DFT-r2SCAN run on Cs₂BaNb₂O₇ (space group C2/m) finished: atomic volume = 16.7 A^3/atom